First-principles data

We ran mBEEF on a neutral V vacancy in AgVF6 in C2/m (32-atom cell, from the pure elements) (remark: doubtful: it includes the strain energy of another functional's geometry) and found that its formation enthalpy is 15.83 eV. We ran r2SCAN on V(Zn)× in Ba₂ZnS₃ in Pnma (relative to the pure elements, supercell of 48 atoms) and found that its formation enthalpy is 4.21 eV. We ran SCAN+rVV10 on Nᵢ× in ordered W₀.₅Mo₁.₅N in P4̄m2 (relative to the pure elements, supercell of 24 atoms) (remark: doubtful: it includes the strain energy of another functional's geometry) and found that its formation enthalpy is -0.63 eV. We ran r2SCAN on Sb(N)× in Ga₄NP₂Sb in P3m1 (relative to the pure elements, supercell of 32 atoms) (remark: doubtful) and found that its formation enthalpy is -0.98 eV. We ran MACE-MPA-0+D3(BJ) (machine-learned potential) on V(I)× in HfTeHI in R3m (relative to the pure elements, supercell of 28 atoms) and found that its formation enthalpy is 2.98 eV. We ran PBEsol on V(N)× in AcZn₂PN₄ in I4̄2m (relative to the pure elements, supercell of 32 atoms) and found that its formation enthalpy is 3.27 eV. We ran PBEsol on V(N)× (site 5 of 8) in Y₃Sc₅N₈ in Cm (relative to the pure elements, supercell of 32 atoms) and found that its formation enthalpy is 3.39 eV. We ran WC on Alᵢ× in ordered In₀.₇₅Al₀.₂₅P₀.₅As₀.₅ in P3m1 (relative to the pure elements, supercell of 32 atoms) (remark: doubtful: it includes the strain energy of another functional's geometry) and found that its formation enthalpy is 1.94 eV.